First-principles data

[PBEsol] bismuth monophosphide (BiP) (space group C2/m, #12), at a pressure of 0.5 GPa: electronic density of states near the Fermi level (within about 0.2 eV) = 0.322 states/eV per atom
[PBEsol+DMFT] Mn2TiTe6 (space group C2/m, #12), sheared by +3% between the [010] and [001] axes: calculated bandgap energy = 0.00 eV